First-principles data

orthorhombic TaMnRuPt in Pmmm, #47
functional: r2SCAN
bulk modulus: 229 GPa

orthorhombic MgTi₂ in Cmcm, #63
functional: r2SCAN
bare plasma frequency ω_pl: 1.28 eV
root-mean-square Fermi velocity: 1.79 ×10⁵ m/s
ρλ: 57.9 ×10⁻¹⁶ Ω m²
minimum plasma energy ħω_p: 1.01 eV
ħω_p (max): 1.44 eV
best-axis ρλ: 48.1 ×10⁻¹⁶ Ω m²

trigonal Cs₃PbCo₂F₉ in P-3m1, #164
functional: r2SCAN+U
number of electrons in occupied 5p states per Cs atom: 5.9
occupied Cs 5p band center relative to the valence band maximum: -6.28 eV
number of electrons in occupied 6s states per Pb atom: 1.9
occupied Pb 6s band center relative to the valence band maximum: -5.31 eV
number of electrons in occupied 6p states per Pb atom: 0.7
occupied Pb 6p band center relative to the valence band maximum: -4.56 eV

SrCdMn2F8 in Cmmm
functional: HSE06
magnitude of the largest Mn magnetic moment within atomic spheres: 4.25 μB

tetragonal Tl₂MgSnSe₄ in I-42m, #121
functional: r2SCAN+rVV10
energy above the hull (EAH): 0.0 meV per atom
energy of cohesion: 3.33 eV atom⁻¹
crystallographic density D_x: 6.54 g/cm^3
spin-orbit-corrected formation energy per atom: -0.696 eV atom⁻¹

monoclinic K₂Tl₃NpO₆ in C2/m, #12
functional: r2SCAN shifted to the HSE06 gap
refractive index at 589 nm in a direction 5° from the a axis: 2.25
index of refraction for b-polarized light (589 nm): 2.29
refractive index at 589 nm nearly normal to the ab plane: 2.32

tetragonal Y₂Ga₂Al in P4/mbm, #127
functional: r2SCAN
elastic tensor component C11: 132 GPa
elastic tensor component C12: 42.5 GPa
elastic tensor component C13: 54.9 GPa
elastic tensor component C33: 142 GPa
elastic tensor component C44: 75.6 GPa
elastic tensor component C66: 44.3 GPa

cubic Er₄PdGa₁₂ in Im-3m, #229
functional: r2SCAN
N(E_F): 0.17 per eV per atom